Co substituting for W at the coincidence interface of tetragonal WSi2(110) with Si-terminated 3C-SiC(111), most stable site, one solute atom per 0.71 nm², matched at 4:9 surface cells, rotated by 0.2°, SiC strained by -1.7% and -2.5% by r2SCAN meta-GGA (remark: an idealized interface, with no sites tried inside the SiC) => shortest Co-Si distance from the solute 2.43 Å, shortest Co-W distance from the solute 3.05 Å, Bader charge of the Co solute -0.42 e, Hirshfeld magnetic moment of the Co solute 0.00 μB, Voronoi volume of the Co solute 13.2 Å³